Simulation summary

RuLa₂BaO₇ [P2₁/c, monoclinic] | r²SCAN | mean Bader basin volume (Ba) 22.4 Å³ | mean Bader basin volume (La) 17.7 Å³ | mean Bader basin volume (Ru) 9.2 Å³ | mean Bader basin volume (O) 13.0 Å³
Zn₃MgSc₄ [P4/mmm, tetragonal] | r²SCAN | shear modulus 42.0 GPa | Young's modulus 105 GPa | Poisson ratio 0.25 | density 4.21 g/cm³ | hydrostatic bulk modulus 69.0 GPa | universal anisotropy index 1.8
C₁₃H₁₁ClF₂N₂O₃ [P1̄, triclinic] | r2SCAN+rVV10 | field gradient Vzz (Cl) 34.4 ×10²¹ V/m² | field gradient's asymmetry (Cl) 0.18 | quadrupole coupling size (Cl) 68.0 MHz | highest NQR line (Cl) 34.2 MHz
Mn₃SbP₄O₁₆ [Pm, monoclinic] | HSE06 | sizes of the largest moments within atomic spheres (Mn) 4.22 μB
Mn₃Ti₂Si₄ [Cmce, orthorhombic] | r²SCAN | log moment slope with log volume 3.38 | hydrostatic bulk modulus 132 GPa
PdAgF₄ [C2/c, monoclinic] | r²SCAN | energy above hull 48 meV/atom | cohesive energy 3.13 eV/atom | density 5.67 g/cm³
SnIn₃K₃Br₈ [R3̄m, rhombohedral] | r2SCAN+rVV10 | electron mass (in the ab plane) 0.41 m_e | electron mass (along c) 1.2 m_e
YInAl [P-6m2] | r²SCAN | states at the Fermi level 0.38 per eV per atom
C16H20MnN8O6 [P-1] | r2SCAN+rVV10 | calculated band gap 0.66 eV
Ga₃Mn₅Ge₂ [Cmcm, orthorhombic] | r²SCAN | mean Bader basin volume (Mn) 12.5 Å³ | mean Bader basin volume (Ga) 17.3 Å³ | mean Bader basin volume (Ge) 19.2 Å³
PdNiMg₂ [P4/mmm, tetragonal] | r²SCAN | mean Bader basin volume (Mg) 5.4 Å³ | mean Bader basin volume (Ni) 22.8 Å³ | mean Bader basin volume (Pd) 25.4 Å³
Mg2TiPd9 [P4/mmm] | r²SCAN | wavelength (dip in reflectance) 450 nm | reflectance (dip in reflectance) 57 %
Dy₂Tl₃SbTe₆ [C2/m, monoclinic] | r2SCAN+rVV10 | volume 33.9 Å³ per atom
PdBaRbF₆ [Imma, orthorhombic] | r²SCAN | quadrupole coupling size (Ba) 60.1 MHz | highest NQR line (Ba) 31.7 MHz
Al₃AgMg₃Ge₂ [P6̄2m, hexagonal] | r²SCAN | interband ε2 (0.5 eV) 17 | interband ε2 (0.75 eV) 18 | interband ε2 (1 eV) 21 | interband ε2 (1.25 eV) 34 | interband ε2 (1.5 eV) 36 | interband ε2 (2 eV) 38
Tl2CrPaS4 [P2/m] | r²SCAN | electrons per atom (filled shells, Tl 6s) 1.8 | band centre from the Fermi level (filled shells, Tl 6s) -5.91 eV | electrons per atom (filled shells, Tl 6p) 1.0 | electrons per atom (filled shells, Cr 3d) 4.7 | band centre from the Fermi level (filled shells, Cr 3d) -2.36 eV | electrons per atom (filled shells, Pa 6d) 2.5
Co₂Zr₂Mg [Immm, orthorhombic] | r²SCAN | resistivity times mean free path along worst axis 25.2 ×10⁻¹⁶ Ω m²
Zr₆CO [R32, rhombohedral] | r²SCAN | states at the Fermi level per eV per atom of its element (Zr 4d) 1.01 | states at the Fermi level per eV per atom of its element (C 2p) 0.22 | states at the Fermi level per eV per atom of its element (O 2p) 0.050
Nb₅HfC₆ [C2/m, monoclinic] | r²SCAN | width of hyperbolic range 0.00 eV | mean interband ε2 from 800 to 2500 nm 19
NpNiRbSe₃ [P2₁/m, monoclinic] | r2SCAN+rVV10 | mean Bader basin volume (Rb) 27.6 Å³ | mean Bader basin volume (Ni) 13.7 Å³ | mean Bader basin volume (Np) 20.8 Å³ | mean Bader basin volume (Se) 34.8 Å³
Sm₃NdNa₄Se₈ [R3̄m, rhombohedral] | r2SCAN+rVV10 | hole mass (in the ab plane) 1.1 m_e | hole mass (along c) 0.97 m_e
C₁₈H₁₄Cl₄CuN₄O₁₀ [P1̄, triclinic] | r2SCAN+rVV10 | calculated band gap 1.27 eV
Pt₆La₂Si [C2/m, monoclinic] | r²SCAN | mean Bader basin volume (La) 18.8 Å³ | mean Bader basin volume (Pt) 20.3 Å³ | mean Bader basin volume (Si) 9.7 Å³
TiU₂Na₃N₆ [C2/m, monoclinic] | r²SCAN | formation energy -1.22 eV per atom